Calculated properties

Within HSE, RaCu2S2 (I4/mmm) is found to have a calculated lowest direct bandgap of 1.67 eV.
When CuAlS2 (I-42d) is measured, the density is 3.47 g/cm³ (chalcopyrite). Within GGA-PBE, chalcopyrite CuAlS2 (I-42d) is found to have a density of 3.42 g/cm3, a formation energy with respect to competing phases of -69 meV per atom and an atomisation energy per atom of 4.09 eV per atom.
monoclinic barium gold phosphide (Ba2AuP) (P2_1/m, #11) was studied in r²SCAN, where its atomic volume equals 38.3 Å³ per atom.
Hg3SbAsS3 (P3) was studied in HSE, where its calculated band-gap energy equals 2.08 eV.
LiCdSb (F-43m) was studied in HSE, where its calculated band-gap energy equals 0.98 eV.
Cs2TeI4 (P4/mmm) was studied in HSE, where its calculated band-gap energy equals 1.95 eV.
rhombohedral lithium chromium selenide (LiCrSe2) (R-3m, #166) was studied in r²SCAN, where its calculated lowest direct bandgap equals 1.61 eV.
orthorhombic nickel aluminum silicide (Ni4AlSi) (Pmn2_1, #31) was studied in r²SCAN, where its atomic volume equals 10.9 Å³ per atom.
Within HSE, tetragonal PaPb2O4Cl (P4/mmm, #123) is found to have a calculated lowest direct bandgap of 3.43 eV.
hexagonal cesium vanadium chloride (CsVCl3) (P6_3/mmc, #194) was studied in r2SCAN+U, where its formation energy from the elements equals -1.96 eV per atom.
Within r2SCAN+rVV10, trigonal rubidium platinum rhodium sulfide (RbPt2RhS6) (P-31m, #162) is found to have a negative of the reaction energy for O2 uptake of 4.71 eV per molecule and a relative mass taken up as O2 in the first step of 2.8 %.
Within GGA-PBE, tetragonal Bi2NdO4Cl (P4/mmm, #123) (remark: 4f levels left out) is found to have a calculated lowest direct bandgap of 1.61 eV.
HfIrGa (P-62m) was studied in GGA-PBE, where its atomic volume equals 17.0 Å³ per atom.
Within r²SCAN, orthorhombic TaNiIr2 intermetallic (Cmcm, #63) is found to have a largest atom-resolved magnetic moment of 0.39 Bohr magnetons, a μ0M of 0.13 T, an abs(P(EF)) of 0.0 % and an energy gain of the FM state over the most stable alternative spin configuration of 5.1 meV per magnetic atom.
cubic potassium lithium strontium hydride (KLi2SrH6) (Fm-3m, #225) was studied in r²SCAN, where its atomic volume equals 11.5 Å³ per atom.
tetragonal ZrOF2 (P4/mmm, #123) was studied in r2SCAN+rVV10, where its atomic volume equals 17.3 Å³ per atom.
Within r2SCAN+U+rVV10, monoclinic CoSr2O3Cl (P2_1/m, #11) is found to have a density of 4.88 g/cm3.
Within r2SCAN+rVV10, monoclinic cesium gallium selenide (CsGaSe3) (P2_1/c, #14) is found to have a formation energy from the elements of -0.94 eV per atom.
Within r2SCAN+rVV10, Mn2C6SbBr (P3m1) is found to have a total magnetic moment per atom of 0.00 Bohr magnetons per atom.
Within r2SCAN+rVV10, trigonal LiC6I (P3m1, #156) is found to have a total magnetic moment per atom of 0.00 Bohr magnetons per atom.
Within r²SCAN, tetragonal yttrium cadmium arsenide (YCd2As) (P4/mmm, #123) is found to have an atomic volume of 23.8 Å³ per atom.
Within r²SCAN, hexagonal Co3GaSn2 intermetallic (P6/mmm, #191) is found to have an energy gain of the most stable spin configuration, collinear or otherwise, over ferromagnetic alignment of 28 meV per magnetic atom.
Within r²SCAN, monoclinic strontium magnesium nickel arsenide (SrMg2NiAs2) (P2/c, #13) (non-spin-polarized) is found to have an atomic volume of 20.7 Å³ per atom.
Within r2SCAN+D4, rhombohedral BiSbTeSe2 (R-3m, #166) is found to have a density of 6.76 g/cm3 and a formation energy with respect to competing phases of -2 meV per atom.